Calculated properties

[r²SCAN] (111) LiThCu₄ surface (F4̄3m): surface energy σ = 1.28 J m⁻²
[r²SCAN] Pd2AgAl (P4/mmm), (102) surface: surface energy σ = 1.41 J m⁻²
[r²SCAN] (131) Nb₇B₆C₃ surface (Cmmm): surface energy σ = 2.21 J m⁻²
[r²SCAN] (112) Ta₄Mo₃Ir surface (Pmmm): surface energy σ = 2.90 J m⁻²